We ran r²SCAN+SOC on a neutral Hf vacancy defect (6-fold site) in Hf5AlSn2 [#15] (32 atoms per supercell) and found that its density of states within about 0.4 eV of the Fermi level is 0.851 states/eV per atom.
When the BaAgI3(001) surface [#12] (slab thickness = 20.3 Å) is calculated with r²SCAN+D4, the theoretical band gap is 3.29 eV.
We ran r²SCAN+rVV10 on a Sb atom occupying a Pb lattice site (site 2 of 4) in Pb8STe7 [#2] (1-in-16 replacement) and found that its substitution energy is 1.65 eV.
We ran MACE-MPA-0 (machine-learned potential) on Y2GaSn2 [#12] and found that its volume is 25.9 Å³/atom.
We ran r²SCAN+SOC on Ti substituting for W (site 2 of 2) in W3Cr2N5 [P-6m2] (1 in 12) and found that its density of states within about 0.4 eV of the Fermi level is 0.668 states/eV per atom.
When a Ni atom occupying an Ir lattice site in SrCaIr2Si2 [#99] (1-in-8 replacement) is calculated with HSE06 hybrid DFT, the substitution energy is 1.18 eV.
When the FrKCl2(11-20) surface [#166] (slab thickness = 7.0 Å) is calculated with r²SCAN+D3(BJ), the surface energy is 0.28 J/m2.
When Y6Bi5Te [#12] is calculated with DFT (PBEsol), the lowest optical phonon at the zone centre (negative if imaginary) is 49.30 cm⁻¹.
We ran DFT (PBEsol) on CsNiC2N2Br [#139] and found that its largest spin moment on one atom is 1.442 μB.
When BeZn3Te3S [R3m] is calculated with DFT (PBEsol), the volume is 24.1 Å³/atom.
When Hf3Zr3AlBi2 [#189] is calculated with r2SCAN meta-GGA, the density of states within about 0.4 eV of the Fermi level is 0.361 states/eV per atom.
We ran DFT (PBEsol) on the TiCoPtGa(100) surface [#119] (slab thickness = 3.9 Å) and found that its work function is 4.41 eV.
We ran PBEsol0 on the neutral Si self-interstitial in SnSi4 [#74] (50 atoms per supercell) (remark: doubtful) and found that its theoretical widest gap near the Fermi level is 0.558 eV, its theoretical gap between filled and empty levels is 0.558 eV and its net spin moment of the cell is 0.000 μB.
We ran r2SCAN meta-GGA on YIn2GaAl3N7 [#8] and found that its theoretical band gap is 1.76 eV.
We ran PET-OMat-S (machine-learned potential) on the Sc2CoAl4Ge2(100) surface [#139] (slab thickness = 6.0 Å) and found that its surface energy is 1.31 J/m2.
We ran PET-OMAD-S+D3(BJ) (machine-learned potential) on a neutral Se vacancy defect (site 1 of 5) in Ga8TeSe5S2 [#156] (48-atom supercell, elemental reference states) and found that its formation energy is 2.57 eV.